InI, sheet; LDA (remark: doubtful: it includes the strain energy of another functional's geometry); E$_{f}$ -0.5 eV atom⁻¹